{"formula": "Tl4FeCl6", "sg": "Cc", "xc": "r2SCAN+U+rVV10", "nearest neighbours (Fe–Cl) [Å]": 2.29, "nearest neighbours (Tl–Cl) [Å]": 2.92}
{"formula": "Sb₃Te", "sg": "R3̄m, no. 166", "xc": "r2SCAN+rVV10", "colour CIELAB (L*)": 97, "colour CIELAB (a*)": 0.00, "colour CIELAB (b*)": 0.00, "colour CIELAB (C*)": 0.00}
{"formula": "Rb3NpF6", "sg": "C2", "xc": "DFT-r2SCAN", "sizes of spin moments (with spin-orbit coupling, Np) [μB]": 3.27, "net spin moment (with spin-orbit coupling) [μB per formula unit]": 3.88}
{"formula": "pyrochlore In₂Ge₂O₇", "xc": "DFT-r2SCAN", "mean electron effective mass [electron masses]": 0.23}